Formula & Space group & System & Method & Remark & Algebraically smallest eigenvalue of Pij, the elastic dipole tensor, in the -1 charge state with EF at the valence-band edge (positive if the crystal expands) [eV] & Second-largest principal value of the elastic dipole tensor Pij at q = -1 with the Fermi level at the valence band edge (positive sign for expansion) [eV] & Largest principal elastic dipole component, q = -1, Fermi level referenced to and set at the VBM (positive sign for lattice dilation) [eV] \\
\hline
4H-SiC & P63mc & Mg on Si's site next to P on C's site, in its lowest form at each charge & r2SCAN meta-GGA & not checked against measurements & 21.2 & 28.0 & 28.0 \\